Simulation summary

## Lu₃Ru₂Ge₃ (space group Cmcm)
DFT (r2SCAN) results
N(EF): 0.33 per eV per atom

## Ti2Ga (space group P63/mmc)
DFT (r2SCAN) results
N(EF): 0.70 per eV per atom

## PrNiIn (space group P6̄2m)
DFT (r2SCAN) results
ΔEf: -0.5 eV atom⁻¹

## RaSrCl4 (space group P4/mmm)
r²SCAN+SOC results
VB spin splitting: 0.00 meV
α (VB spin splitting): 0.00 eV Å
SOC-induced conduction-band spin splitting: 0.00 meV
CB spin-splitting coefficient α: 0.00 eV Å

## Ce2ScI6 (space group C2/m)
r²SCAN+rVV10 results
ΔEf: -1.4 eV atom⁻¹

## beta-sodium titanium pyrophosphate
r²SCAN+U results
avg. Bader charge (Na): 0.91 e
avg. Bader charge (Ti): 2.18 e
avg. Bader charge (P): 3.89 e
avg. Bader charge (O): -1.55 e

## Nb2RhPd (space group P4/mmm)
DFT (r2SCAN) results
ε2^inter(3 eV): 19
ε2^inter(5 eV): 13

## Hf₃Pd₁₂Au (space group P4/mmm)
DFT (r2SCAN) results
5d orbital population per Hf atom (occupied states): 2.7
mean energy of the filled hafnium 5d states measured from the Fermi level: -3.27 eV
4d orbital population per Pd atom (occupied states): 9.3
mean energy of the filled palladium 4d states measured from the Fermi level: -2.98 eV
5d orbital population per Au atom (occupied states): 9.7
mean energy of the filled gold 5d states measured from the Fermi level: -3.86 eV

## C₁₇H₁₅BrO₄ (space group P1̄)
hybrid DFT (HSE06) results
calculated band-gap energy: 4.6 eV

## Y₂Cu₃Zn₅ (space group P4̄m2)
DFT (r2SCAN) results
Vzz(Y): 4.69 ×10²¹ V/m²
asymmetry parameter η of the Y EFG tensor: 0.02

## RbTl2In3Cl6 (space group C2/m)
r²SCAN+rVV10 results
average Bader volume of Rb: 27.9 Å^3
average Bader volume of Tl: 32.4 Å^3
average Bader volume of In: 31.2 Å^3
average Bader volume of Cl: 33.7 Å^3

## K2Re3Se6 (space group C2/c)
DFT (r2SCAN) results
VB1–VB2 splitting: 0.00 eV

## AgCO₂N₃ (space group Pbcm)
DFT (r2SCAN) results
average Bader volume of Ag: 20.4 Å^3
average Bader volume of C: 6.4 Å^3
average Bader volume of O: 15.5 Å^3
average Bader volume of N: 12.3 Å^3

## SrAl₂Te₂Se₂ (space group Cccm)
r²SCAN+rVV10 results
avg. Bader charge (Sr): 1.54 e
avg. Bader charge (Al): 2.13 e
avg. Bader charge (Te): -1.39 e
avg. Bader charge (Se): -1.51 e

## Zr₄InGeC₂ (space group P6̄m2)
DFT (r2SCAN) results
ε2^inter(0.5 eV): 28
ε2^inter(0.75 eV): 27
ε2^inter(1 eV): 35
ε2^inter(1.25 eV): 27
ε2^inter(1.5 eV): 22
ε2^inter(2 eV): 18

## W₂Ga₃Al₄ (space group C2/m)
DFT (r2SCAN) results
avg. Bader charge (W): -1.87 e
avg. Bader charge (Ga): -0.39 e
avg. Bader charge (Al): 1.23 e

## Ta2WGe6 (space group C222)
DFT (r2SCAN) results
ε2^inter(0.5 eV): 49
ε2^inter(0.75 eV): 46
ε2^inter(1 eV): 34
ε2^inter(1.25 eV): 20
ε2^inter(1.5 eV): 18
ε2^inter(2 eV): 32

## Hf₃Co₂Ni (space group Cmmm)
r²SCAN+SOC results
magnetic anisotropy energy density: 0.82 MJ/m³
E_MAE: 0.24 meV per magnetic atom
spin-only magnetisation: 0.07 T

## PbHfGe₂O₇ (space group C2)
DFT (r2SCAN) results
mh* at 12° from [101]: 1.4 mₑ
hole effective mass along the b axis: 2.5 mₑ
mh* at 10° from [101̄]: 9.0 mₑ

## Cs₂Pt₃USe₆ (space group Fmmm)
r²SCAN+rVV10 results
calculated band-gap energy: 0.4 eV

## La₂MgSnN (space group P4/mmm)
DFT (r2SCAN) results
optical absorption per unit volume of a small spherical particle in water between 400 and 700 nm: 15 μm²/μm³
optical absorption per unit volume of a small spherical particle in water between 700 and 1350 nm: 6.5 μm²/μm³

## Y₃PdCu₂ (space group P4/mmm)
DFT (r2SCAN) results
4d orbital population per Y atom (occupied states): 2.2
mean energy of the filled yttrium 4d states measured from the Fermi level: -2.11 eV
4d orbital population per Pd atom (occupied states): 9.3
mean energy of the filled palladium 4d states measured from the Fermi level: -3.44 eV
3d orbital population per Cu atom (occupied states): 9.7
mean energy of the filled copper 3d states measured from the Fermi level: -3.14 eV

## Ba₆Y₃Cu₉O₂₀ (space group P1̄)
DFT (r2SCAN) results
nearest-neighbour bond length d(Cu–O): 1.80 Å
nearest-neighbour bond length d(Y–O): 2.38 Å
nearest-neighbour bond length d(Ba–O): 2.71 Å

## HfTiNb₂C₄ (space group P2/m)
DFT (r2SCAN) results
real part of the dielectric function at 633 nm: 5.0
Im(ε) at 633 nm: 7.5